bare silicon (111) in the adatom and rest-atom (2×2) reconstruction, C atom (bonded to 2 O and C, and to Si of the surface) of intact adsorbed acetic acid, θ = 0.65 nm⁻² / HSE06 ΔSCF on r2SCAN+rVV10 geometries (remark: the real surface's full reconstruction is left out; at best metastable, as a reacted form is lower; a bond of the surface opens) / core-level C 1s binding energy (from the vacuum level of the adsorbate-free surface, calibrated to one measured line): 292.03 eV
bare Ge(100) in the p(2×2) buckled-dimer reconstruction, C atom (bonded to O and Co; one of 5 alike) of intact adsorbed dicobalt hexacarbonyl tert-butylacetylene, θ = 0.78 nm⁻² / r2SCAN ΔSCF on r2SCAN+rVV10 geometries (remark: its lab check passed, but had no case like this; partly dissociated, with a bond stretched by over 18%; less sure, as electrons probably drifted into a level that the hole pulls down) / core-level C 1s binding energy (from the vacuum level of the adsorbate-free surface, calibrated to one measured line): 291.98 eV
bare Cu2O(111) surface, C atom (in C8H21N2Si; bonded to 3 H and C; one of 5 alike) of reacted SiH2(NHtBu)2 (split into C8H21N2Si (on Cu and O) and OH (with O from the slab, with no bond to the surface)), θ = 0.81 nm⁻² / HSE06 ΔSCF on r2SCAN+rVV10 geometries (remark: its lab check passed, but had no case like this; another termination may be more stable; the surface is metastable, as it has a lower form; includes a rearrangement of the slab; other products may be lower) / core-level C 1s binding energy (from the vacuum level of the adsorbate-free surface, calibrated to one measured line): 289.80 eV
ruthenium (0001) bearing a complete H adlayer in the fcc positions, C atom (bonded to 3 H and C; one of 4 alike) of intact adsorbed SiH2(NEt2)2, θ = 0.63 nm⁻² / PBEsol ΔSCF on r2SCAN+rVV10 geometries (remark: its lab check passed, but had no case like this; at best metastable, as a reacted form is lower) / core-level C 1s binding energy (from the Fermi level, calibrated to one measured line): 284.65 eV
pristine cobalt (0001) substrate, C atom (bonded to 3 H and C; one of 3 alike) of intact adsorbed GaEt3, θ = 1.19 nm⁻² / r2SCAN ΔSCF on r2SCAN+rVV10 geometries (remark: its lab check passed, but had no case like this; at best metastable, as a reacted form is lower) / core-level C 1s binding energy (from the Fermi level, calibrated to one measured line): 284.19 eV
surface-hydroxylated (0001) α-Al2O3 (areal density of bridging OH = 15.3 nm⁻²), C atom (in a molecule with no bond to the surface; bonded to 3 H and C; one of 4 alike) of intact adsorbed Si(OEt)4, θ = 0.73 nm⁻² / HSE06 ΔSCF on r2SCAN+rVV10 geometries (remark: its lab check passed, but had no case like this) / core-level C 1s binding energy (from the vacuum level of the adsorbate-free surface, calibrated to one measured line): 289.63 eV
Ir(111), with a quarter layer of O in fcc hollows (2×2), C atom (bonded to 3 H and Si; one of 3 alike) of intact adsorbed SiMe3F, coverage 0.98 per nm² / r2SCAN ΔSCF on r2SCAN+rVV10 geometries (remark: its lab check passed, but had no case like this; the hole is probably overscreened in this small cell) / core-level C 1s binding energy (from the Fermi level, calibrated to one measured line): 283.91 eV
low-cristobalite SiO2 (101) facet terminated by single silanols at 4.9/nm², C atom (in C7H9Mn; bonded to 2 H and 2 C) of the adsorbed product of the step O-H* + Mn(EtCp)2 → O-Mn(EtCp)* + EtCpH, θ = 0.61 nm⁻² / r2SCAN ΔSCF on r2SCAN+rVV10 geometries (remark: its lab check passed, but had no case like this; the product may have lower forms) / core-level C 1s binding energy (from the vacuum level of the adsorbate-free surface, calibrated to one measured line): 290.07 eV
bare NiSi(010), in the setting Pnma, whose b is the shortest axis, C atom (bonded to 3 H and C; one of 2 alike) of intact adsorbed AlMe2(OiPr), coverage 0.44 per nm² / RPBE ΔSCF on r2SCAN+rVV10 geometries (remark: its lab check passed, but had no case like this; the thin slab distorts; the surface is metastable, as it has a lower form; at best metastable, as a reacted form is lower) / core-level C 1s binding energy (from the Fermi level, calibrated to one measured line): 285.09 eV
bare Al(111), C atom (in C5O5W; bonded to O and W; one of 5 alike) of the adsorbed product of the step W(CO)6 → W(CO)5* + CO*, coverage 0.91 per nm² / r2SCAN ΔSCF on r2SCAN+rVV10 geometries (remark: its lab check passed, but had no case like this; the product may have lower forms) / core-level C 1s binding energy (from the Fermi level, calibrated to one measured line): 286.24 eV
pristine tungsten (110) substrate, C atom (in C8H10O2Ru; bonded to O and Ru, and to 3 W of the surface; one of 2 alike) of the adsorbed product of the step Ru(dmbd)(CO)3 → Ru(dmbd)(CO)2* + CO* (dmbd = 2,3-dimethylbutadiene), θ = 0.88 nm⁻² / r2SCAN ΔSCF on r2SCAN+rVV10 geometries (remark: its lab check passed, but had no case like this; the product may have lower forms) / core-level C 1s binding energy (from the Fermi level, calibrated to one measured line): 284.36 eV
hydroxyl-covered monoclinic ZrO2(-111) with a bridging OH density of 4.5 × 10¹⁴ cm⁻², C atom (bonded to 2 H, N and C; one of 4 alike) of intact adsorbed Hf(NEtMe)4, θ = 0.75 nm⁻² / r2SCAN ΔSCF on r2SCAN+rVV10 geometries (remark: its lab check passed, but had no case like this; at best metastable, as a reacted form is lower; a bond of the surface opens) / core-level C 1s binding energy (from the vacuum level of the adsorbate-free surface, calibrated to one measured line): 289.65 eV
a-Si3N4 with 4.3 NH2/nm² and 4.3 NH/nm², C atom (in a molecule with no bond to the surface; bonded to 2 H, O and C) of intact adsorbed EtOH, θ = 0.86 nm⁻² / PBEsol ΔSCF on r2SCAN+rVV10 geometries (remark: its lab check passed, but had no case like this; one small patch, and a learned potential made the glass; the surface is metastable, as it has a lower form) / core-level C 1s binding energy (from the vacuum level of the adsorbate-free surface, calibrated to one measured line): 290.79 eV
bare diamond(100) with an (2×1) reconstruction of symmetric dimers, surface C atom (bonded to H and 3 C; 0.1 Å above the adsorbate-free surface's top heavy atom) beside reacted AlMe2Cl (split into CH2AlCl (on C), CH3 (on C) and H (on C)), θ = 0.99 nm⁻² / PBEsol ΔSCF on r2SCAN+rVV10 geometries (remark: its lab check passed, but had no case like this; other products may be lower) / core-level C 1s binding energy (from the vacuum level of the adsorbate-free surface, calibrated to one measured line): 290.52 eV / core-level C 1s binding-energy shift (relative to the substrate's own line): -0.54 eV
bare monoclinic-phase HfO2 (-111) substrate, C atom (bonded to O, and to Hf of the surface) of intact adsorbed CO, θ = 0.76 nm⁻² / PBEsol ΔSCF on r2SCAN+rVV10 geometries (remark: its lab check passed, but had no case like this; less sure, as electrons probably drifted into a level that the hole pulls down) / core-level C 1s binding energy (from the vacuum level of the adsorbate-free surface, calibrated to one measured line): 293.74 eV
bare TiN(100) surface, C atom (bonded to 2 F, and to N and Ti of the surface) of intact adsorbed CF2, θ = 0.86 nm⁻² / r2SCAN ΔSCF on r2SCAN+rVV10 geometries (remark: its lab check passed, but had no case like this) / core-level C 1s binding energy (from the Fermi level, calibrated to one measured line): 288.11 eV